DFT-r2SCAN gives Mn5Ge2 [Ibam] a shear modulus G of 53 GPa and a Young's modulus of elasticity of 100 GPa.
DFT-r2SCAN predicts that Al8CON6 [Pmn2_1] has a crystal density of 3.22 g/cm3, an energy above the lowest-energy combination of other phases of 24 meV atom⁻¹ and a cohesion energy of 5.82 eV atom⁻¹.
DFT-r2SCAN gives Li2Ag8Pb5Mg5S20 [I-4] a bulk modulus K of 49 GPa.
DFT-r2SCAN predicts that CsRh8Be2Al4Te2 [P4/mmm] has a V/N of 16.9 Å³ per atom.
DFT-HSE06 predicts that Gd2V2O2Se3 [C2/m] has a computed Eg^dir of 2.52 eV and a bandgap calculated with spin–orbit coupling (SOC) of 2.44 eV.
r2SCAN+rVV10 predicts that magnesium bromide [P-3m1] has a crystal density of 3.85 g/cm3 and a cohesion energy of 3.30 eV atom⁻¹. In the lab, it shows a density of 3.722 g/cm³ and a cohesive energy of 222.9 kcal/mol.
DFT-r2SCAN gives the (102) surface of manganese aluminum germanide [P4mm] a γ_surf of 1.32 J m⁻².
DFT-r2SCAN predicts that the (010) surface of Zr3Al6Ge [Cmmm] has a γ_surf of 1.23 J m⁻².
DFT-HSE06 gives MgTiO2 [R-3m] a net magnetization of 0.00 Bohr magnetons per atom.
DFT-r2SCAN predicts that La5NSe4 [I4/m] has a bulk modulus K of 75 GPa.
DFT-HSE06 gives Al2ZrO5 [Cmcm] a computed bandgap of 6.46 eV.
DFT-r2SCAN predicts that TlSc3O6 [Ia-3] has a computed Eg^dir of 2.10 eV.